Calculated properties

zinc-blende BP (space group F$\bar{4}$3m, no. 216), (110) surface plane by r2SCAN+rVV10 -> surface energy 2.3 J/m2
monoclinic LaAgSe$_2$ (space group P2$_1$/c, no. 14), (110) surface plane by r²SCAN -> surface energy 0.5 J/m2
rhombohedral Rb$_6$Bi$_2$O (space group R$\bar{3}$, no. 148), (10$\bar{1}$1) surface plane by r²SCAN (remark: may be polar) -> surface energy 0.2 J/m2
InWO4 (space group C2/m), (021) surface by r2SCAN+U (remark: perhaps lowered by a distortion) -> surface energy 0.9 J/m2